Within PBEsol, the (11-20) facet of trigonal Pt1 Sb2 (P-3m1) (9.8 Å film) is found to have a density of states within about 0.2 eV of the Fermi energy of 0.597 states/eV per atom.